Computed values

r2SCAN+rVV10 predicts that layered hexagonal (held flat) Al0.75Sc0.25N with Gd on 2.08% of the cation sites (stress-free, one quasi-random Al35Sc12GdN48 cell) has an ECN of Al of 4.6, an average bond length of Al of 1.972 Å, an ECN of Sc of 4.8, an average bond length of Sc of 2.105 Å, an ECN of Gd of 4.9 and an average bond length of Gd of 2.221 Å.
r²SCAN predicts that Hf on Al's site in α-Al2O3 (R-3c) (net spin 0 μB at charge +1 and 1 μB at charge 0) (remark: from an extrapolated curve; such barriers missed their lab check, and real ones can be far lower) has an electron capture barrier Eb (classical, CCD, initial charge state q = +1) of 0.00 eV.
B3LYP-D4/C-PCM with no outer waters gives [Ta(C₃H₂O₄)(C₃H₃O₄)(OH)₂(H₂O)] (solvent: water) (distorted octahedral, singlet, ligand bound by 3 carboxyl O, protonated at carboxyl O; ligand, in any protonation state: malonate) an O-H bond distance (most positive H) of 0.971 Å, a vibrational ZPE of 448.5 kJ mol⁻¹ and a number of atoms directly bonded to the tantalum atom of 6.
harmonic transition-state theory on r2SCAN+rVV10//rev-vdW-DF2 predicts that the bond scission of adsorbed Al(CH₃)₃Cl that gives Al(CH₃)₃* and Cl* on cobalt (0001) (remark: the same calculation in rev-vdW-DF2 missed its lab check on barriers; a bond is so stretched that an adsorbate may be little more than its pieces; only an estimate, as no saddle converged; a reactant or product has no intact minimum) has a log10 kf(200 °C) in s⁻¹ of 9.3, a log10 kf(300 °C) in s⁻¹ of 9.8 and a log10 kf(400 °C) in s⁻¹ of 10.1.
B2GP-PLYP-D3(BJ)//ωB97X-D3(BJ) gives the gas-phase dissociative ionization e⁻ + SiF2(NEtMe) → SiF2⁺ + NEtMe + 2 e⁻ (remark: not checked against measurements) a thermodynamic threshold energy at 0 K of 12.72 eV.
RPBE//rev-vdW-DF2 predicts that scission of surface-bound Ru(C₂H₄)Cl₃ into surface-bound RuCl₃ and C₂H₄ on Ru(0001) (remark: further bonds break past the saddle) has a forward activation barrier from the adsorbed reactant of 0.58 eV.
transition-state theory on r2SCAN+rVV10 predicts that one HF molecule in methylated silica glass (SiCOH) with equal numbers of methyl groups and Si atoms (simulation cell Si₂₂C₂₂O₃₃H₆₆) (remark: not checked against measurements; the glass is a bond-switching model; may hold only below about 10^3 Pa; uncertain by an order of magnitude or more; a real film may be far more permeable; in some cells a lower path may be missing, or one of the path's saddles is unconfirmed, so the barrier may be too low, or the top is approximate, as no saddle converged) has a 5-cell median of log₁₀ permeability at 25 °C in the dilute limit, with permeability in mol·m/(m²·s·Pa) of -12.6.
HSE gives Hf₂PdH₂ (#139) (r2SCAN structure) a ballistic-limit conductance per cross-sectional area, current crossing the (001) plane of 0.806 ×10¹⁵ S/m², a ballistic-limit conductance per cross-sectional area, current crossing the (100) plane of 0.811 ×10¹⁵ S/m², a ballistic-limit conductance per cross-sectional area, current crossing the (110) plane of 0.803 ×10¹⁵ S/m², a ballistic-limit conductance per cross-sectional area, current crossing the (101) plane of 0.828 ×10¹⁵ S/m² and a ballistic-limit conductance per cross-sectional area, current crossing the (111) plane of 0.817 ×10¹⁵ S/m².